Simulation summary

| crystal | space group | system | method | result |
|---|---|---|---|---|
| KF·2H2O | Pmc21 | self-trapped hole | r2SCAN+rVV10 | trapping energy 1.61 eV; level position above the VBM 3.65 eV; energy cost of the lattice distortion 2.04 eV; hopping activation energy E_a 0.13 eV |
| monoclinic Ag2CdSnSeS3(11-2) surface | Cm | outermost layer Se, subsurface Sn, from the bulk band edges | DFT-HSE06 | VBM depth below vacuum 5.98 eV |
| tetragonal diindium trisulfide | - | S_{i}, defect formation energy minimized over growth conditions | r2SCAN with HSE06 band edges | defect formation energy at the valence band maximum (q = +2) -1.08 eV; defect formation energy at the valence band maximum (q = 0) 1.40 eV |
| B-type scandium sesquioxide | C2/m | H_{i} | DFT-HSE06 | charge-state transition level (-/+) referenced to the VBM 3.80 eV; charge-state transition level (-/+) under the CBM 1.42 eV |